VH(O)Cl2···AlH2Cl product complex formed by gas-phase ligand exchange between VOCl3 and AlH3, spin multiplicity 1 / PBE0-D3(BJ)//ωB97X-D3(BJ) (remark: not checked against measurements) / enthalpy at 298 K relative to the separated reactants -164.6 kJ/mol
tetragonal (P42/nmc) ZrO2 with Ce on 18.8% of the cation sites, stress-free, one quasi-random Zr26Ce6O64 cell / HSE06 on r2SCAN+rVV10 geometries (remark: not checked against measurements) / highest filled level relative to the polar Pca21 phase's (aligned at the anions) -0.15 eV / lowest empty level relative to the polar Pca21 phase's (aligned at the anions) 0.09 eV
h-BN (monolayer, free-standing), defect: Nb_B / HSE06 hybrid DFT (remark: such values missed their lab check) / transition level above valence band (+2/+1) -1.30 eV / transition level relative to the vacuum level (+2/+1) -7.87 eV / transition level above valence band (+1/0) 1.85 eV / transition level relative to the vacuum level (+1/0) -4.72 eV / transition level above valence band (0/-1) 4.69 eV / transition level relative to the vacuum level (0/-1) -1.88 eV
the gas-phase dissociation HfCpF3⁺ → HfF3 + Cp⁺ / ωB97M-V//ωB97X-D3(BJ) (remark: not checked against measurements) / dissociation energy at 0 K 3.42 eV
clean ruthenium (0001) surface, H2O adsorbed on a full inhibitor layer of butylphosphonic acid (bound by BuPO3H2 → PC4H10O3* + ½ H2; 5.7 per nm²), surface cell area 1.57 nm² / r2SCAN+rVV10 (remark: includes a rearrangement of the surface) / shortest distance from the molecule's O to the surface's Ru 2.19 Å / shortest distance from the molecule's O to the surface's H 1.51 Å / shortest distance from the molecule's H to the surface's O 1.52 Å / elongation of the molecule's most stretched O-H bond on adsorption 6 % / net Bader charge of the adsorbed molecule 0.05 e
tetragonal strontium titanate, Al substituting for Ti (Al_{Ti}), charge +1, spin 1, about C1 symmetry, nucleus: O with 1 Al at 1.89 Å, 1 Ti at 1.95 Å and 3 Sr at 2.77 to 2.82 Å, 2.61 Å from the atom with the most spin / r2SCAN on HSE06 geometries (remark: some of the distortion may be the host's own; in a test radical the isotropic part was over 25% off the all-electron value) / isotropic ¹⁷O hyperfine coupling a -13.4 MHz / axial ¹⁷O hyperfine coupling b (A∥ = a + 2b) 6.89 MHz
isolated Re⁰–Bi⁰ atom pair, lowest-energy state found, zero impact parameter, as a function of c.m. collision energy / scalar-relativistic ωB97M-V (remark: not checked against measurements; lacks spin-orbit coupling, which matters here) / distance of closest approach (at 1 eV) 2.118 Å / distance of closest approach (at 3 eV) 2.014 Å / distance of closest approach (at 10 eV) 1.829 Å / distance of closest approach (at 30 eV) 1.602 Å / distance of closest approach (at 100 eV) 1.307 Å
amorphous multicomponent oxide with In, Ga and Zn cations in a mole ratio of 2:2:1, In atom (bonded to 5 O at 2.06 to 2.19 Å), undefected host, quenched structure no. 6 / r2SCAN meta-GGA (remark: such values missed their lab check, which had only other elements; a learned potential made the glass) / quadrupole coupling C_Q of ¹¹⁵In 209 MHz / field-gradient asymmetry η 0.48
rutile germanium dioxide, F_{i} migration, path: the lowest for long-range travel along one line, charge +1 / HSE06 hybrid DFT (remark: a rival form or path lies close; not checked against measurements) / lowest principal value of the saddle's elastic dipole less the ground state's orientation average (positive if it expands the crystal) -14.2 eV / middle principal value of the saddle's elastic dipole less the ground state's orientation average (positive if it expands the crystal) 0.7 eV / highest principal value of the saddle's elastic dipole less the ground state's orientation average (positive if it expands the crystal) 7.4 eV
the reaction CH3CH(CH3)NCCHNC(CH)CH3* → CH3CH(CH3)NCCHNC(C)CH3* + H* on Al/Co-terminated CoAl(110) / harmonic transition-state theory on optB88-vdW//rev-vdW-DF2 (remark: the same calculation in rev-vdW-DF2 missed its lab check on barriers; the program warned about an electronic state) / log10 of the forward rate constant in s⁻¹ (200 °C) 6.5 / log10 of the forward rate constant in s⁻¹ (300 °C) 7.7 / log10 of the forward rate constant in s⁻¹ (400 °C) 8.5
bare Mo(110) following chlorine adsorption, 14.3 × 10¹⁴ cm⁻² Cl added, 0.84 nm² supercell / r2SCAN+rVV10 (remark: a rebuilt layer, which a real surface needn't reach; from a provisional projection) / mean ICOHP of the intact back bonds to Mo before the modification (surface Mo bonded to 2 Cl of the added atoms) -2.27 eV / mean ICOHP of the intact back bonds to Mo after the modification (surface Mo bonded to 2 Cl of the added atoms) -2.06 eV
pristine TiN(100), reaction HBpin → C6H12BO2* + H* (by C-H scission, on the surface's metal atoms; HBpin = pinacolborane), surface cell area 1.16 nm² / r2SCAN+rVV10 (remark: not checked against measurements) / reaction energy (from the separated reactants to the adsorbed products, with the surface annealed) -0.32 eV